An In atom (bonded to 4 O and 1 H; to 5 O without the defect; 1.90 Å from the defect) at interstitial H (charge -1; as H on metal; nearest metals In at 1.8 Å, In at 1.9 Å, Ga at 3.1 Å, Ga at 3.2 Å and Zn at 3.4 Å) in amorphous InGaZnO4 was studied in r2SCAN meta-GGA (remark: such values missed their lab check, which had only other elements; a learned potential made the glass; usually not the lowest form at this charge; includes a lasting rearrangement of the glass), where its ¹¹⁵In C_Q equals 201 MHz and its asymmetry parameter η of the electric field gradient tensor equals 0.30.
An In atom (bonded to 5 O; 3.93 Å from the defect) at an O vacancy (charge 0; the missing O was bonded to 4 In; nearest metals In at 1.6 Å, In at 1.8 Å, In at 2.2 Å, In at 2.5 Å and In at 3.6 Å) in In<sub>2</sub>O<sub>3</sub> in the amorphous state was studied in r2SCAN meta-GGA (remark: such values missed their lab check, which had only other elements; a learned potential made the glass), where its ¹¹⁵In C_Q equals 318 MHz and its asymmetry parameter η of the electric field gradient tensor equals 0.78.
Within HSE06 on r2SCAN geometries, an In atom (bonded to 4 O at 2.04 to 2.16 Å) in amorphous mixed oxide of indium, gallium and zinc in the atomic proportions 2:1:1 (defect-free, quenched sample 3) (remark: such values missed their lab check, which had only other elements; a learned potential made the glass; the sign means little, as η is near 1) is found to have a ¹¹⁵In C_Q of -277 MHz.
An In atom (bonded to 5 O at 2.08 to 2.15 Å) in amorphous In-Ga-Zn oxide (In:Ga:Zn = 5:1:6) (defect-free, quenched sample 1) was studied in LAK on r2SCAN geometries (remark: such values missed their lab check, which had only other elements; a learned potential made the glass), where its ¹¹⁵In C_Q equals 249 MHz.